DFT results

KSrIrH6 in F-43m
functional: DFT-r2SCAN
density ρ: 4.65 g/cc
decomposition energy ΔEd (compound minus competing phases): -40 meV per atom
cohesive energy of the solid: 3.28 eV per atom

orthorhombic AgBaBr₃ in Cmcm
functional: a symmetry test for piezoelectricity
absolute value of the piezoelectric charge constant d33 along the c axis: 0.0 pC/N
max. k_t²: 0.0 %
d33,max: 0.0 pC/N
e33,max: 0.00 C/m2
largest g33 over all crystal orientations: 0 mV m/N
hydrostatic piezoelectric coefficient dh: 0.0 pC/N

monoclinic InB₅O₁₀H₂ in C2
functional: DFT-r2SCAN
ΔHf: -2.24 eV per atom

tetragonal Ti₂ScN₃ in I4/mmm
functional: DFT-r2SCAN
density ρ: 5.03 g/cc
decomposition energy ΔEd (compound minus competing phases): 26 meV per atom
cohesive energy of the solid: 6.63 eV per atom
DOS at the Fermi level: 0.35 per eV per atom

zinc-blende InSb in F-43m
functional: DFT-PBEsol
ΔHf: -0.08 eV per atom
experiment: formation enthalpy = -30.5 kJ/mol, or -0.158 eV/atom (298.15 K)

cubic NbN in Fm3̄m
functional: DFT-r2SCAN
ΔHf: -1.11 eV per atom
experiment: NbN (hexagonal): formation enthalpy = -56.8 kcal/mol

hexagonal Ga₂SrP₂ in P6₃/mmc
functional: DFT-r2SCAN
calculated bandgap: 0.38 eV

hexagonal ZnNaP in P6₃/mmc
functional: LAK
ΔHf: -0.58 eV per atom

orthorhombic AlNaCs₂As₂ in Ibam
functional: a fit to the RPA's screening (on r²SCAN's bands)
inverse screening length μ: 1.13 Å⁻¹

orthorhombic ordered Na₀.₅Li₀.₅I in Pna2₁
functional: r²SCAN+rVV10
V/N: 37.2 Å^3/atom

triclinic KCO₃ in P1̄
functional: evGW0 from r²SCAN
evGW0 direct band gap: 9.46 eV

cubic LuPbTlF₆ in F4̄3m
functional: DFT-HSE06
calculated bandgap: 5.43 eV

hexagonal Ni₄SrSi in P6̄m2
functional: DFT-r2SCAN
net magnetic moment μ: 0.00 μB per atom

orthorhombic ZnN₂H₆I₂ in Fmm2
functional: HSE06+D3
net magnetic moment μ: 0.00 μB per atom

cubic ZnRu₂Ti in Fm3̄m
functional: DFT-r2SCAN
density ρ: 9.45 g/cc
decomposition energy ΔEd (compound minus competing phases): 102 meV per atom
cohesive energy of the solid: 5.06 eV per atom
DOS at the Fermi level: 1.35 per eV per atom

trigonal Be₂CaP₂ in P3̄m1, temperature: 300, carriers: holes, doping: 19
functional: DFT-r2SCAN
μh (AMSET, 300 K, second-best axis): 250 cm²/Vs
polar optical phonon (POP) fraction of intrinsic hole scattering at 300 K: 92 %
Fröhlich scattering rate for holes in the pristine material at 300 K: 22.3 per ps
hole mobility at p = 10¹⁹ cm⁻³ and 300 K (AMSET): 151 cm²/Vs
p-type conductivity at p = 10¹⁹ cm⁻³ and 300 K (AMSET): 241 S/cm
hole deformation potential Ξh: 2.9 eV

tetragonal Au₂ThGe₂ in I4/mmm
functional: DFT-PBE
net magnetic moment μ: 0.00 μB per atom

tetragonal La₂Ge₂Br in I4₁/amd
functional: DFT-r2SCAN
density ρ: 5.73 g/cc
decomposition energy ΔEd (compound minus competing phases): 33 meV per atom
cohesive energy of the solid: 4.68 eV per atom
DOS at the Fermi level: 0.32 per eV per atom

monoclinic CaB₂O₄ in C2
functional: r²SCAN+rVV10
static εr: 7.4

cubic HgBi₂S₄ in Fd3̄m
functional: r²SCAN+D4
net magnetic moment μ: 0.00 μB per atom

tetragonal TaZrCN in P4/mmm
functional: phonons alone in PBEsol, at 300 K
electron λ_mfp(300 K): 5.0 nm

rhombohedral Li₂HCl₃ in R3̄m
functional: DFT-HSE06
calculated smallest direct band-gap energy Eg,dir: 7.15 eV

monoclinic InY₃Sb₄O₁₆ in P2
functional: a calculation of effective masses (r²SCAN on HSE06's structure, without spin-orbit coupling)
effective hole mass mh* along the direction of smallest mass: 1.54 m0
maximum eigenvalue of the hole effective-mass tensor: 45.12 m0
VB1–VB2 splitting at the VBM: 0.05 eV
smallest vertical gap to the next band up among states near the conduction band edge: 1.72 eV
smallest energy separation to the next band among states near the valence band maximum: 0.02 eV
splitting between the spin-up and spin-down conduction band minima: 0.00 eV

tetragonal HgCs₂O₂ in I4/mmm
functional: DFT-r2SCAN
static εr: 7.9